Calculated properties

La3Rh4Sn4 in I-43m; r²SCAN; N_5d(E_F) of La in states/(eV·La atom) 0.48; N_4f(E_F) of La in states/(eV·La atom) 0.041; N_4d(E_F) of Rh in states/(eV·Rh atom) 0.57; N_5s(E_F) of Sn in states/(eV·Sn atom) 0.013; N_5p(E_F) of Sn in states/(eV·Sn atom) 0.20
ordered CuInTe1.5S0.5 in No. 5; r2SCAN+rVV10; m_e* at 25° from a 0.069 m0; electron effective mass m_e* along the b direction 0.079 m0; electron effective mass at 25° from c* 0.097 m0
NaAgF4 in I4/mcm; r2SCAN shifted to the HSE06 gap; refractive index for 589 nm light polarised normal to the c axis 1.68; refractive index along the c axis at 589 nm 1.87
iron zinc germanide (Fe6ZnGe) in No. 187; r²SCAN; reflectance (λ = 450 nm) 56 %; reflectance (λ = 550 nm) 56 %; reflectance (λ = 633 nm) 57 %; reflectance (λ = 650 nm) 58 %
CsCmPo2 in R-3m; r2SCAN+rVV10; m_e* in the ab plane 0.47 m0; effective electron mass in the c direction 0.90 m0
strontium fluoroberyllate in No. 14; r²SCAN; hole effective mass at 10° from the a axis 4.5 m0; hole eff. mass (10° from ab-plane normal) 19 m0
CsAlP2Se2S5 in C2; r2SCAN+rVV10; Cs 5p orbital occupancy per atom 6.0; barycentre of the filled part of the Cs 5p band referenced to the valence band edge E_v -7.37 eV; Al 3p orbital occupancy per atom 1.7; P 3p orbital occupancy per atom 2.8; Se 4p orbital occupancy per atom 4.5; barycentre of the filled part of the Se 4p band referenced to the valence band edge E_v -1.78 eV
Tb5Si3C in P63/mcm; r²SCAN; average interband contribution to Im(ε) in the 800–2500 nm range 22
Na5MnZr2F15 in Cmcm; r2SCAN+U; K/G 2.02; v_l 4.92 km s⁻¹; S-wave velocity V_S 2.68 km s⁻¹; average sound speed v_avg 2.99 km s⁻¹; Debye characteristic temperature 379 K; lower limit of lattice thermal conductivity 1.0 W/m-K
barium chromium tantalum oxide (Ba3Cr2TaO9) in No. 40; r2SCAN+U; electron effective mass for density of states calculations 5.5 m0; conduction band effective density of states N_c at 300 K 3.3e+20 cm^-3; energy offset of the next same-spin conduction band 2.51 eV; valence-band hole effective mass 4.6 m0; m_dh* 6.0 m0; valence band effective density of states N_v at 300 K 3.7e+20 cm^-3
lanthanum cobalt arsenide (LaCo2As2) in No. 139; r²SCAN; ε″ (interband, 0.5 eV) 33; ε″ (interband, 0.75 eV) 33; ε″ (interband, 1 eV) 24; ε″ (interband, 1.25 eV) 18; ε″ (interband, 1.5 eV) 16; ε″ (interband, 2 eV) 13
intermetallic Zr2IrPt in No. 26; r²SCAN; N_4d(E_F) of Zr in states/(eV·Zr atom) 1.01; N_5d(E_F) of Ir in states/(eV·Ir atom) 0.30; N_5d(E_F) of Pt in states/(eV·Pt atom) 0.16
rubidium silver iodide (Rb2AgI3) in No. 62; r2SCAN+rVV10; hole effective mass along [010] 2.8 m0; effective mass of holes in the a direction 13 m0; hole effective mass along the c axis 15 m0
C14H8Cu2N6O in No. 15; r2SCAN+rVV10; average Bader charge of Cu 0.77 e; average Bader charge of C 0.42 e; average Bader charge of O -1.15 e; average Bader charge of N -1.18 e; average Bader charge of H 0.11 e
Pb3Zn3WO6(PO4)2 in No. 150; r²SCAN; K/G 2.68; v_l 4.33 km s⁻¹; S-wave velocity V_S 2.16 km s⁻¹; average sound speed v_avg 2.42 km s⁻¹; Debye characteristic temperature 301 K; lower limit of lattice thermal conductivity 0.84 W/m-K
sodium cerium indium telluride (Na2CeInTe4) in No. 10; r2SCAN+rVV10; d_NN(In–Te) 3.02 Å; d_NN(Ce–Te) 3.15 Å; d_NN(Na–Te) 3.17 Å
magnesium indium bromide (MgIn6Br8) in No. 148; r2SCAN+rVV10; In 5s orbital occupancy per atom 1.9; barycentre of the filled part of the In 5s band referenced to the valence band edge E_v -2.38 eV; In 5p orbital occupancy per atom 0.9; Br 4p orbital occupancy per atom 5.4; barycentre of the filled part of the Br 4p band referenced to the valence band edge E_v -2.43 eV
Rb3IO5 in Cmcm; r²SCAN; band gap E_g neglecting spin-orbit coupling (r2SCAN) 2.71 eV
intermetallic Ag2In in No. 63; r²SCAN; wavelength of the reflectance dip 610 nm; reflectivity at the dip wavelength 62 %
Hf6Co5Ni in Immm; r²SCAN; DOS at E_F with SOC 0.52 per eV per atom; cohesive energy with SOC 5.72 eV atom⁻¹
titanium rhodium iridium antimonide (Ti2RhIrSb2) in No. 6; r²SCAN; band gap E_g neglecting spin-orbit coupling (r2SCAN) 1.00 eV
Gd3OsO7 in Amm2; r²SCAN; d_NN(Os–O) 1.94 Å; d_NN(Gd–O) 2.24 Å
potassium zinc phosphide (K4ZnP2) in No. 166; r2SCAN+rVV10; valence-band separation E_v1 − E_v2 0.00 eV
thallium lead bismuth chloride (TlPbBiCl6) in No. 163; r2SCAN shifted to the HSE06 gap+SOC; n(0) 2.04; high-frequency dielectric constant 4.17; index of refraction at 589 nm 2.15; long-wavelength birefringence 0.036; birefringence at 589 nm 0.036; Abbe coefficient 11
yttrium rhodium platinum silicide (YRhPtSi2) in No. 129; r²SCAN; ħω_p 4.12 eV; Fermi-surface rms average of v_F 6.08 ×10⁵ m/s; ρ·λ 18.2 ×10⁻¹⁶ Ω m²; smallest intraband plasma frequency 2.29 eV; ω_p,max 4.77 eV; product of bulk resistivity and mean free path (ρ_0λ) along the optimal axis 13.4 ×10⁻¹⁶ Ω m²
yttrium scandium arsenide (YScAs2) in No. 166; r²SCAN; ε″ (interband, 3 eV) 11; ε″ (interband, 5 eV) 8.2
Cs3Y(PO4)2 in P21; r²SCAN; average Bader charge of Cs 0.88 e; average Bader charge of Y 2.31 e; average Bader charge of P 3.86 e; average Bader charge of O -1.58 e
AgTeCl in No. 12; r2SCAN+rVV10; size of the Cl NMR quadrupolar coupling C_Q 14.9 MHz; highest ν_NQR(Cl) 7.62 MHz
intermetallic SrAg3Zn2 in No. 63; r²SCAN; width of the hyperbolic region 0.00 eV; average interband contribution to Im(ε) in the 800–2500 nm range 41
BaSr2Fe2O6 in I4/mmm; HSE; max abs(m) in Fe atomic spheres 3.76 μ_B; max abs(m) in O atomic spheres 0.21 μ_B
calcium nickel oxide (CaNi2O4) in No. 13; r2SCAN+U; K/G 2.38; v_l 6.79 km s⁻¹; S-wave velocity V_S 3.52 km s⁻¹; average sound speed v_avg 3.94 km s⁻¹; Debye characteristic temperature 525 K; lower limit of lattice thermal conductivity 1.5 W/m-K
Rb3H6TeO6Cl3 in No. 167; HSE; calculated band gap 5.25 eV